Q: What does PBEsol, with independent particles give for SrZn2Sb2 (P-3m1) (gap: HSE06, wavelength: 365, period: 100, width: 30, height: 150)?
A: The real part of the film's complex refractive index at 365 nm is 2.97 and the optical constant k of the film at 365 nm is 3.26.

Q: What does r²SCANh give for BaTi6O13 (P-1)?
A: The calculated minimum direct band gap is 4.07 eV, the calculated E_g (with SOC) is 4.04 eV, the density ρ is 4.60 g/cm3 and the energy above the convex hull of competing phases is 2 meV atom⁻¹.

In the lab, CdSnP2 (I-42d) shows a thermal conductivity of 14 W/(m K) (chalcopyrite, 300 K).
Task: estimate the Boltzmann equation in r²SCAN+rVV10 result for chalcopyrite CdSnP2 (I-42d).
Answer: relative coherence contribution to the lattice thermal conductivity at 300 K (BTE, r2SCAN) 0.60 %, κ_L,max/κ_L,min at 300 K (r2SCAN, BTE) 1.02, lattice thermal conductivity along the least conductive direction at 300 K (BTE, r2SCAN) 16.73 W/(m K), average phonon broadening relative to mode frequency at 300 K from the BTE with the r2SCAN functional 0.48 % and directionally averaged lattice thermal conductivity κ_L at 300 K from the r2SCAN phonon BTE 16.83 W/(m K)

Q: What does r²SCAN give for the (100) surface of Ba3Nb2S7 (I4/mmm)?
A: The surface energy σ is 0.53 J/m².

Task: estimate the r²SCAN result for beta-Sr2GeN2.
Answer: shear modulus G 38.2 GPa and modulus of elasticity 96 GPa

Task: estimate the GGA-PBEsol result for Sr4GaSi3 (Pmm2).
Answer: resistivity × mean free path (ρλ) 43.8 10⁻¹⁶ Ω m², ρλ along the best axis 28.9 10⁻¹⁶ Ω m², ρλ along the worst axis 230.6 10⁻¹⁶ Ω m² and spin polarization of the current (negative for minority spin) 0.00 %

Task: estimate the HSE result for Hg2CdSe3 (Cc).
Answer: calculated band gap 0.34 eV

Task: estimate the r²SCAN+rVV10 result for Pd3S (Cmcm).
Answer: magnetization M 0.00 μB/atom

Task: estimate the r²SCAN, from the optical spectrum result for CoGa3 (P42/mnm).
Answer: plasma frequency of the conduction electrons 2.51 eV

Q: What does r²SCAN+U with the gap of HSE06, with independent particles give for Mn3Ga2O8 (C2/m)?
A: The optical constant k of the film at 365 nm is 0.09 and the real part of the film's complex refractive index at 365 nm is 2.45.

Task: estimate the r²SCAN result for Li3VS4 (P-43m).
Answer: formation energy per atom -1.26 eV per atom

Task: estimate the AMSET without the carriers' screening of phonons (r²SCAN's bands fitted to HSE06's, with spin-orbit coupling) result for AuAsSe (Pca21).
Answer: electron mobility at n = 10¹⁹ cm⁻³ and 600 K (AMSET) 169 cm² V⁻¹ s⁻¹

Q: What does r²SCAN give for Cu2MgGeSe4 (I-42m)?
A: The electronic contribution to the dielectric constant is 9.51, the lowest Γ-point optical vibrational wavenumber is 60 cm^-1, the highest phonon frequency at Γ with the non-analytical term correction is 303 cm^-1 and the inverse effective dielectric constant (1/ε_∞ − 1/ε_0) is 0.0187.

Task: estimate the r²SCAN+rVV10 result for NbNi2Te3 (P21/m).
Answer: bulk modulus B_0 38 GPa

Q: What does r²SCAN give for the (10-11) surface of Sc2Co3Cu (R-3m)?
A: The surface energy σ is 2.08 J/m².

Task: estimate the r²SCAN+rVV10 result for Ba2CaRh (C2/m).
Answer: volume 42.0 Å³ per atom

Q: What does ensemble Monte Carlo (on r²SCAN's valleys corrected by HSE06) give for Cu2AlBS4 (I-4)?
A: The mean electron velocity over the first 50 nm of travel (E = 100 kV/cm) is 1.43 10⁷ cm/s and the drift velocity of electrons in an electric field of 100 kV/cm is 1.29 10⁷ cm/s.

Task: estimate the AMSET (on r²SCAN's bands) result for InSiTe3 (P-31m).
Answer: electron drift mobility in the photodiode 90.1 cm² V⁻¹ s⁻¹ and mobility μ_p of holes in the photodiode material 123.4 cm² V⁻¹ s⁻¹

Task: estimate the HSEsol result for MgBe2Se3 (Cmc21).
Answer: volume 19.4 Å³ per atom

Task: estimate the Slack's formula on r²SCAN+U's elastic constants result for CaCoSi2O6 (C2/c).
Answer: phonon thermal conductivity at T = 300 K (Slack model) 6.98 W/(m K)

Task: estimate the Boltzmann equation in the hybrid HSE06 result for Tb3GaTe2 (C2/m) (temperature: 300) (remark: without scattering by electrons; metallic, and in good metals electrons carry most of the heat; the lattice part leaves out scattering by electrons, so may be too high).
Answer: mean phonon thermal conductivity at 300 K from Boltzmann transport with the HSE06 hybrid functional 8.37 W/(m K), HSE06 lattice thermal conductivity along the least conductive direction at 300 K 7.70 W/(m K) and anisotropy factor κ_lat(max)/κ_lat(min) at T = 300 K from the BTE with the HSE06 hybrid functional 1.18

Task: estimate the r²SCAN result for pyrochlore Lu2Ge2O7 (Fd-3m).
Answer: lattice contribution to the thermal conductivity along a at 300 K (Boltzmann transport, r2SCAN functional) 4.51 W/(m K), κ_L along b at 300 K (r2SCAN, phonon BTE) 4.51 W/(m K), lattice contribution to the c-axis thermal conductivity at 300 K from Boltzmann transport theory at the r2SCAN level 4.51 W/(m K), κ-weighted median phonon MFP (r2SCAN, BTE, 300 K) 35.4 nm, average LTC at 300 K excluding isotope scattering, from r2SCAN Boltzmann transport calculations 4.55 W/(m K) and relative weight of four-phonon processes in the scattering of heat-conducting phonons at 300 K (r2SCAN Boltzmann transport) 12.0 %

Q: What does HSEsol give for ordered MgSe0.8S0.2 (Cmc21)?
A: The formation energy per atom is -1.44 eV per atom.

Q: What does r²SCAN+rVV10 give for In3PS3 (Cm)?
A: The bulk modulus B_0 is 36 GPa.